DFT results

orthorhombic Ta3GaAl (Cmmm), spin-orbit: if heavy by Ziman's formula (on r2SCAN's electron-phonon coupling, with PBEsol's spin-orbit correction) -> rise of the phonon-limited resistivity with temperature at 300 K in r2SCAN, with any correction for spin-orbit coupling 0.362 % per K
Y2Bi2Te (P4/nmm), spin-orbit: if heavy by Ziman's formula (on r2SCAN's electron-phonon coupling, with PBEsol's spin-orbit correction) -> rise of the phonon-limited resistivity with temperature at 300 K in r2SCAN, with any correction for spin-orbit coupling 0.345 % per K
tetragonal Ta2VRe2 (I4/mmm), spin-orbit: if heavy by Ziman's formula (on r2SCAN's electron-phonon coupling, with PBEsol's spin-orbit correction) -> rise of the phonon-limited resistivity with temperature at 300 K in r2SCAN, with any correction for spin-orbit coupling 0.375 % per K
Mo2OsAl4B2 (Cmmm), spin-orbit: if heavy by Ziman's formula (on r2SCAN's electron-phonon coupling, with PBEsol's spin-orbit correction) -> rise of the phonon-limited resistivity with temperature at 300 K in r2SCAN, with any correction for spin-orbit coupling 0.431 % per K
LiMgTi2TaC2O3 (R3m), spin-orbit: if heavy by Ziman's formula (on r2SCAN's electron-phonon coupling, with PBEsol's spin-orbit correction) -> rise of the phonon-limited resistivity with temperature at 300 K in r2SCAN, with any correction for spin-orbit coupling 0.437 % per K
orthorhombic ScTe3 (Cmcm), spin-orbit: if heavy by Ziman's formula (on r2SCAN's electron-phonon coupling, with PBEsol's spin-orbit correction) -> rise of the phonon-limited resistivity with temperature at 300 K in r2SCAN, with any correction for spin-orbit coupling 0.346 % per K
trigonal Hf2ZrInB4 (P3m1), spin-orbit: if heavy by Ziman's formula (on r2SCAN's electron-phonon coupling, with PBEsol's spin-orbit correction) -> rise of the phonon-limited resistivity with temperature at 300 K in r2SCAN, with any correction for spin-orbit coupling 0.408 % per K
epsilon-Cu3Sn (Pmmn) by Ziman's formula (on r2SCAN's electron-phonon coupling, with PBEsol's spin-orbit correction) -> rise of the phonon-limited resistivity with temperature at 300 K in r2SCAN, with any correction for spin-orbit coupling 0.350 % per K
LuHfN2 (R-3m), spin-orbit: if heavy by Ziman's formula (on r2SCAN's electron-phonon coupling, with PBEsol's spin-orbit correction) -> rise of the phonon-limited resistivity with temperature at 300 K in r2SCAN, with any correction for spin-orbit coupling 0.453 % per K
MnP-type WP (Pnma) by Ziman's formula (on r2SCAN's electron-phonon coupling, with PBEsol's spin-orbit correction) -> rise of the phonon-limited resistivity with temperature at 300 K in r2SCAN, with any correction for spin-orbit coupling 0.376 % per K
rhombohedral Hf2ZrB4N (R-3m), spin-orbit: if heavy by Ziman's formula (on r2SCAN's electron-phonon coupling, with PBEsol's spin-orbit correction) -> rise of the phonon-limited resistivity with temperature at 300 K in r2SCAN, with any correction for spin-orbit coupling 0.468 % per K
cubic Sc3HfN4 (Pm-3m), spin-orbit: if heavy by Ziman's formula (on r2SCAN's electron-phonon coupling, with PBEsol's spin-orbit correction) -> rise of the phonon-limited resistivity with temperature at 300 K in r2SCAN, with any correction for spin-orbit coupling 0.515 % per K
orthorhombic BiSc5Se4 (Immm) by Ziman's formula (on r2SCAN's electron-phonon coupling, with PBEsol's spin-orbit correction) -> rise of the phonon-limited resistivity with temperature at 300 K in r2SCAN, with any correction for spin-orbit coupling 0.344 % per K
tetragonal ZrPdPt2 (P4/mmm), spin-orbit: if heavy by Ziman's formula (on r2SCAN's electron-phonon coupling, with PBEsol's spin-orbit correction) -> rise of the phonon-limited resistivity with temperature at 300 K in r2SCAN, with any correction for spin-orbit coupling 0.356 % per K
monoclinic HfTaZnGa4Ge (P2), spin-orbit: if heavy by Ziman's formula (on r2SCAN's electron-phonon coupling, with PBEsol's spin-orbit correction) -> rise of the phonon-limited resistivity with temperature at 300 K in r2SCAN, with any correction for spin-orbit coupling 0.359 % per K
rhombohedral NiPt2Sn4 (R-3m), spin-orbit: if heavy by Ziman's formula (on r2SCAN's electron-phonon coupling, with PBEsol's spin-orbit correction) -> rise of the phonon-limited resistivity with temperature at 300 K in r2SCAN, with any correction for spin-orbit coupling 0.347 % per K